DFT results

r2SCAN predicts that the SnGa2MgN4(100) surface (space group I-4, tetragonal) has a surface energy of 2.2 J/m².

r2SCAN predicts that Ge in dilute solid solution in Pt17La27Ge (space group P1, triclinic) has a heat of solution of the dopant of -1.62 eV, a heat of solution of the dopant at saturation of 0.41 eV, a change of volume by one atom of the dopant of 4.8 Å³ and a binding energy of the dopant with a vacancy of 0.08 eV.